Calculated properties

We ran DFT (LDA) on tellurium replacing titanium in 1T-TiSe$_{2}$ (sublattice concentration 1/9) and found that its density of states within about 0.4 eV of the Fermi level is 0.386 states/eV per atom.
We ran HSE12 on a neutral oxygen interstitial in Sr$_{2}$IrGaO$_{6}$ in C2/m, No. 12 (simulation box of 30 atoms) and found that its net spin moment of the cell is 4 μB and its largest spin moment on one atom is 1.038 μB.
When a (0001)-oriented slab of V$_{2}$Ru (approximately 13 Å thick, {111} in cubic notation, with chromium replacing the outermost vanadium) is calculated with DFT (LDA), the work function is 4.41 eV.
When a neutral missing aluminum atom (site 5 of 5) in ordered In$_{0.375}$Al$_{0.625}$P$_{0.125}$As$_{0.875}$ in R3m, No. 160 (simulation box of 48 atoms) is calculated with DFT (r2SCAN) (remark: doubtful: the moment doesn't fit the electron count, so bands are partly filled on this k-mesh), the net spin moment of the cell is 2.123 μB and the largest spin moment on one atom is 0.321 μB.
We ran SevenNet-l3i5 (machine-learned potential) on NbV3O8 in Pm and found that its volume is 12.1 Å³ per atom.
When neutral hydrogen in an interstitial position in Au$_{4}$Al$_{3}$ in I4/mmm, No. 139 (simulation box of 35 atoms) is calculated with hybrid DFT (HSE06), the density of states within about 0.4 eV of the Fermi level is 0.161 states/eV per atom.
When CaPt$_{3}$Si(100) in I4mm, No. 107 (film 8.0 angstroms in thickness) is calculated with N12, the work function is 3.77 eV.
We ran r2SCAN+D3(BJ) on a free-standing 2D crystal of ordered W$_{0.8}$Mo$_{0.2}$S$_{1.2}$Te$_{0.8}$ in Cm, No. 8 (2L) and found that its mean distance to the nearest neighbour is 2.483 Å, its height between the outermost atoms is 10.80 Å and its mean spacing of the layers is 6.795 Å.
We ran PBEsol+D3(BJ) on SrCaNI(11-20) in R-3m, No. 166 (film 5.8 angstroms in thickness) and found that its calculated band gap is 0.58 eV.
We ran hybrid DFT (HSE06) on RuFeSi(100) in Cmcm, No. 63 (film 3.8 angstroms in thickness) (remark: doubtful) and found that its work function is 5.18 eV.
When MgHf$_{3}$Pt$_{2}$ in Pmc2$_{1}$, No. 26 is calculated with MS1 (remark: doubtful: it includes the strain energy of another functional's geometry), the formation energy is -0.83 eV per atom.
When carbon replacing oxygen in cubic NiO (sublattice concentration 1/16) is calculated with r2SCAN+rVV10 (remark: not the ground state), the calculated gap between filled and empty levels is 0.000 eV.
When BaWO4 in P21/m is calculated with DFT (r2SCAN), the calculated band gap is 2.86 eV.
When CoNi$_{5}$Cu$_{4}$ in P4/mmm, No. 123 is calculated with EAM (force field), the bulk modulus is 151 GPa.
When Cs2PdSb2 in Cmcm is calculated with DFT-PBEsol, the formation energy is -0.50 eV per atom.
We ran r2SCAN+D3(BJ)-ATM on silicon replacing indium in InNbO$_{4}$ in P2/c, No. 13 (sublattice concentration 1/4) and found that its net spin moment of the cell is 1 μB and its largest spin moment on one atom is 0.385 μB.
When ZnGeO$_{3}$ ilmenite is calculated with DFT (r2SCAN), the lattice constant a is 4.976 Å and the lattice constant c is 13.87 Å. When it is measured, a = 4.957, c = 13.86 Å (ilmenite type, high-pressure phase).
We ran hybrid DFT (HSE06) on a (100)-oriented slab of YRu$_{2}$GeSi (around 8 angstroms thick, outermost ruthenium swapped out for nickel) (remark: doubtful) and found that its work function is 3.99 eV.
We ran DFT (r2SCAN) on rhenium replacing gallium in chalcopyrite AgGaSe$_{2}$ (sublattice concentration 1/8) and found that its lattice constant a is 5.994 Å, its lattice constant c is 11.08 Å, its mean distance from the doped site to its 4 nearest neighbours is 2.388 Å and its change in volume per atom is 0.036 %.
We ran DFT (r2SCAN) on the (001) surface of TiSiGe in P2/c (4.2 Å film) and found that its density of states within about 0.2 eV of the Fermi level is 0.461 states/eV per atom.
When a free-standing 2D crystal of WMo$_{2}$S$_{3}$Te$_{3}$ in Cm, No. 8 (layer count 1) is calculated with r2SCAN+rVV10, the hole mass (harmonic mean over directions) is 4.173 m_e.
We ran DFT-PBEsol on Sc$_{3}$NiAl$_{3}$Si$_{2}$ in P-62m, No. 189 and found that its formation energy is -0.78 eV per atom.
When HfSn$_{3}$S$_{5}$Se$_{3}$ in Cm, No. 8 is calculated with DFT (r2SCAN), the calculated widest gap near the Fermi level is 0.635 eV and the calculated gap between filled and empty levels is 0.635 eV.
We ran r2SCAN+rVV10 on neutral oxygen in an interstitial position in Co$_{2}$HfCSi in Cmcm, No. 63 (simulation box of 30 atoms) and found that its density of states within about 0.4 eV of the Fermi level is 0.653 states/eV per atom.